Computed values

Ga3AlN2P2 in No. 8 was studied in r²SCAN, where its V/N equals 15.2 Å³ per atom.